Sc₄AsTe₃ (Cmmm, orthorhombic) | the bands' velocities (r2SCAN, with PBEsol's spin-orbit correction) | plasma energy in r2SCAN, with any correction for spin-orbit coupling: 2.94 eV
BiSc3Te2 (Immm) | the bands' velocities (r2SCAN, with PBEsol's spin-orbit correction) | plasma energy in r2SCAN, with any correction for spin-orbit coupling: 4.08 eV
Sc2BiS (R-3m) | the bands' velocities (r2SCAN, with PBEsol's spin-orbit correction) | plasma energy in r2SCAN, with any correction for spin-orbit coupling: 3.36 eV
Zr₂TaC (R-3m, rhombohedral) | the bands' velocities (r2SCAN, with PBEsol's spin-orbit correction) | plasma energy in r2SCAN, with any correction for spin-orbit coupling: 4.22 eV
Hf2ZrIrN (Cmcm) | the bands' velocities (r2SCAN, with PBEsol's spin-orbit correction) | plasma energy in r2SCAN, with any correction for spin-orbit coupling: 3.06 eV
CuGa2Te4 (I-42m) | the bands' velocities (r2SCAN, with PBEsol's spin-orbit correction) | plasma energy in r2SCAN, with any correction for spin-orbit coupling: 2.65 eV
Hf₂InC MAX phase (P6₃/mmc, hexagonal) | the bands' velocities (r2SCAN, with PBEsol's spin-orbit correction) | plasma energy in r2SCAN, with any correction for spin-orbit coupling: 4.11 eV
NiIr₂ (Immm, orthorhombic) | the bands' velocities (r2SCAN, with PBEsol's spin-orbit correction) | plasma energy in r2SCAN, with any correction for spin-orbit coupling: 5.76 eV
HfTiCu (P4/nmm, tetragonal) | the bands' velocities (r2SCAN, with PBEsol's spin-orbit correction) | plasma energy in r2SCAN, with any correction for spin-orbit coupling: 3.04 eV
HfSiAs (P4/nmm, tetragonal) | the bands' velocities (r2SCAN, with PBEsol's spin-orbit correction) | plasma energy in r2SCAN, with any correction for spin-orbit coupling: 5.08 eV
B1 HfN, spin-orbit: if heavy | the bands' velocities (r2SCAN, with PBEsol's spin-orbit correction) | plasma energy in r2SCAN, with any correction for spin-orbit coupling: 9.17 eV
Sn₄SbSe₇ (P-3m1, trigonal), spin-orbit: if heavy | the bands' velocities (r2SCAN, with PBEsol's spin-orbit correction) | plasma energy in r2SCAN, with any correction for spin-orbit coupling: 2.01 eV
HfCuSi₂ (P4/nmm, tetragonal) | the bands' velocities (r2SCAN, with PBEsol's spin-orbit correction) | plasma energy in r2SCAN, with any correction for spin-orbit coupling: 4.48 eV
Ca₂YAu₃ (Cmcm, orthorhombic), spin-orbit: if heavy | the bands' velocities (r2SCAN, with PBEsol's spin-orbit correction) | plasma energy in r2SCAN, with any correction for spin-orbit coupling: 3.47 eV
Hf₃C₂N (P-3m1, trigonal), spin-orbit: if heavy | the bands' velocities (r2SCAN, with PBEsol's spin-orbit correction) | plasma energy in r2SCAN, with any correction for spin-orbit coupling: 5.45 eV
ordered Hf₀.₅Ti₀.₅C (R-3m, rhombohedral) | the bands' velocities (r2SCAN, with PBEsol's spin-orbit correction) | plasma energy in r2SCAN, with any correction for spin-orbit coupling: 3.62 eV
SrCa₂Ir (Cmcm, orthorhombic) | the bands' velocities (r2SCAN, with PBEsol's spin-orbit correction) | plasma energy in r2SCAN, with any correction for spin-orbit coupling: 2.72 eV
LiIr (P-6m2, hexagonal) | the bands' velocities (r2SCAN, with PBEsol's spin-orbit correction) | plasma energy in r2SCAN, with any correction for spin-orbit coupling: 5.60 eV
YMg₂Pt (Cmcm, orthorhombic) | the bands' velocities (r2SCAN, with PBEsol's spin-orbit correction) | plasma energy in r2SCAN, with any correction for spin-orbit coupling: 3.24 eV
YHf₂N₃ (P6₃/mmc, hexagonal), spin-orbit: if heavy | the bands' velocities (r2SCAN, with PBEsol's spin-orbit correction) | plasma energy in r2SCAN, with any correction for spin-orbit coupling: 4.76 eV
Th₂C₂As (C2/m, monoclinic), spin-orbit: if heavy | the bands' velocities (r2SCAN, with PBEsol's spin-orbit correction) | plasma energy in r2SCAN, with any correction for spin-orbit coupling: 3.66 eV
PdTeSe (P-3m1), spin-orbit: if heavy | the bands' velocities (r2SCAN, with PBEsol's spin-orbit correction) | plasma energy in r2SCAN, with any correction for spin-orbit coupling: 4.41 eV
Hf₃ZnN (Cmcm, orthorhombic), spin-orbit: if heavy | the bands' velocities (r2SCAN, with PBEsol's spin-orbit correction) | plasma energy in r2SCAN, with any correction for spin-orbit coupling: 3.84 eV
Sc₂AsTe (P6₃/mmc, hexagonal), spin-orbit: if heavy | the bands' velocities (r2SCAN, with PBEsol's spin-orbit correction) | plasma energy in r2SCAN, with any correction for spin-orbit coupling: 3.27 eV
Zr₂SiAsPo₂ (P-4m2, tetragonal) | the bands' velocities (r2SCAN, with PBEsol's spin-orbit correction) | plasma energy in r2SCAN, with any correction for spin-orbit coupling: 3.49 eV
TiWB₂ (Amm2, orthorhombic) | the bands' velocities (r2SCAN, with PBEsol's spin-orbit correction) | plasma energy in r2SCAN, with any correction for spin-orbit coupling: 3.65 eV
LaSnBi (Cmcm, orthorhombic) | the bands' velocities (r2SCAN, with PBEsol's spin-orbit correction) | plasma energy in r2SCAN, with any correction for spin-orbit coupling: 3.47 eV
TaNb₁₂In₃ (Fm-3, cubic), spin-orbit: if heavy | the bands' velocities (r2SCAN, with PBEsol's spin-orbit correction) | plasma energy in r2SCAN, with any correction for spin-orbit coupling: 2.98 eV
Pt₃Cu₄Ag (Pmmm, orthorhombic), spin-orbit: if heavy | the bands' velocities (r2SCAN, with PBEsol's spin-orbit correction) | plasma energy in r2SCAN, with any correction for spin-orbit coupling: 5.18 eV
Sc5SbSe5 (C2/m) | the bands' velocities (r2SCAN, with PBEsol's spin-orbit correction) | plasma energy in r2SCAN, with any correction for spin-orbit coupling: 3.30 eV
Tl₇Pb₅ (Pmm2, orthorhombic) | the bands' velocities (r2SCAN, with PBEsol's spin-orbit correction) | plasma energy in r2SCAN, with any correction for spin-orbit coupling: 5.24 eV
Sc₄HfN₄ (I4/m, tetragonal) | the bands' velocities (r2SCAN, with PBEsol's spin-orbit correction) | plasma energy in r2SCAN, with any correction for spin-orbit coupling: 3.37 eV